When Bi<sub>2</sub>In<sub>3</sub>Mg<sub>4</sub> (space group P-1, No. 2) is calculated with r²SCAN+rVV10, the L* value is 90, the CIELAB a* (+ red, − green) is 1, the b* is 1 and the CIELAB chroma is 1.
When GaIn<sub>9</sub>Mg<sub>2</sub> (space group P4/mmm, No. 123) is calculated with r2SCAN meta-GGA, the L* value is 96, the CIELAB a* (+ red, − green) is 0.00, the b* is 0.00 and the CIELAB chroma is 0.00.
When Ba3Sr2Au4Zn2 (space group P-3m1) is calculated with r²SCAN+rVV10, the L* value is 85, the CIELAB a* (+ red, − green) is 2, the b* is 11 and the CIELAB chroma is 11.
We ran r2SCAN meta-GGA on Pd2PtGe (space group Fmmm) and found that its L* value is 82, its CIELAB a* (+ red, − green) is -1, its b* is 4 and its CIELAB chroma is 4.
When BaCu<sub>2</sub>S<sub>3</sub> (space group Immm, No. 71) is calculated with r2SCAN meta-GGA, the L* value is 65, the CIELAB a* (+ red, − green) is -5, the b* is 32 and the CIELAB chroma is 32.
When HfN<sub>2</sub>Sc (space group P6<sub>3</sub>/mmc, No. 194) is calculated with r2SCAN meta-GGA, the L* value is 63, the CIELAB a* (+ red, − green) is 10, the b* is 25 and the CIELAB chroma is 27.
When MgRh<sub>5</sub>Zn<sub>6</sub> (space group Immm, No. 71) is calculated with r2SCAN meta-GGA, the L* value is 80, the CIELAB a* (+ red, − green) is 1, the b* is 5 and the CIELAB chroma is 5.
When SnTi<sub>3</sub> (space group Pmmn, No. 59) is calculated with r2SCAN meta-GGA, the L* value is 77, the CIELAB a* (+ red, − green) is 1, the b* is 1 and the CIELAB chroma is 2.
We ran r2SCAN meta-GGA on Ni<sub>4</sub>VZn (space group C2/m, No. 12) and found that its L* value is 85, its CIELAB a* (+ red, − green) is -1, its b* is 1 and its CIELAB chroma is 1.
When Zr2As5 (space group Cmcm) is calculated with r²SCAN+rVV10, the L* value is 78, the CIELAB a* (+ red, − green) is 0.00, the b* is 2 and the CIELAB chroma is 2.
We ran r2SCAN meta-GGA on Ge<sub>3</sub>La<sub>2</sub>Rh<sub>4</sub>Ti (space group P-4m2, No. 115) and found that its L* value is 76, its CIELAB a* (+ red, − green) is -1, its b* is 2 and its CIELAB chroma is 2.
We ran r2SCAN meta-GGA on Ir<sub>3</sub>P<sub>4</sub>RuY<sub>2</sub> (space group P-4m2, No. 115) and found that its L* value is 71, its CIELAB a* (+ red, − green) is 4, its b* is -1 and its CIELAB chroma is 4.
When IrMgPt<sub>2</sub> (space group Cmmm, No. 65) is calculated with r2SCAN meta-GGA, the L* value is 87, the CIELAB a* (+ red, − green) is -1, the b* is 4 and the CIELAB chroma is 5.
We ran r2SCAN meta-GGA on Pt<sub>9</sub>SbSi<sub>2</sub> (space group P4/mmm, No. 123) and found that its L* value is 82, its CIELAB a* (+ red, − green) is -3, its b* is 0.00 and its CIELAB chroma is 3.
When AuBr<sub>3</sub>Tl (space group Cmc2<sub>1</sub>, No. 36) is calculated with r²SCAN+rVV10, the L* value is 51, the CIELAB a* (+ red, − green) is 1, the b* is 8 and the CIELAB chroma is 8.
When La<sub>2</sub>Sb<sub>4</sub>ScZr (space group P2/m, No. 10) is calculated with r²SCAN+rVV10, the L* value is 71, the CIELAB a* (+ red, − green) is 2, the b* is 1 and the CIELAB chroma is 2.